Computed values

Task: estimate the transition-state theory on optB88-vdW//r2SCAN+rVV10 result for the reaction [C6H6N]* + CoCp(CO)2 → C5H5* + [C6H6N]Co(CO)2 (CoCp(CO)2 = dicarbonyl(cyclopentadienyl)cobalt) at a full inhibitor layer of aniline (bound by aniline → C6H6N* + ½ H2; 5.4 per nm²) on Cu (111), bare (in-plane cell area 1.48 nm², pressure of the gas 10 Pa) (remark: not checked against measurements; from a constrained structure, not a true saddle; the top may be a constrained point on the way into the layer; with estimated vibrations).
Answer: log10(k/s⁻¹) from the adsorbed state at 250 °C -61.4